First-principles data

We ran BLYP on ordered Sc0.5Ga0.5N [P3m1, trigonal] and found that its theoretical bandgap is 1.96 eV.